{"formula": "hydroxylated monoclinic ZrO2(-111), with 4.5 bridging OH per nm²", "case": "C atom (bonded to 3 H and C) of intact adsorbed BuOH, coverage 0.75 per nm²", "xc": "r2SCAN ΔSCF on r2SCAN+rVV10 geometries", "remark": "its lab check passed, but had no case like this; a bond of the surface opens", "C 1s core-level binding energy (CLBE, from the surface's pre-adsorption vacuum level, aligned to one measured peak) [eV]": 289.77}